Computed values

- Au2InBi2 (space group P6_3/mmc, No. 194): PET-OMat-S (machine-learned potential) (remark: without LO-TO splitting) highest optical phonon frequency at Γ 135 cm⁻¹